First-principles data

Calculations on the W-S complex formed by replacing two Cu atoms with one W and one S in copper (Cu) (space group Fm-3m, no. 225) (108-site supercell, 5.02 Å apart, on lattice sites 5.05 Å apart, sharing 1 host neighbour) with r²SCAN yield a shortest S-Cu distance of 2.46 Å and a displacement of S off the lattice site of 0.05 Å.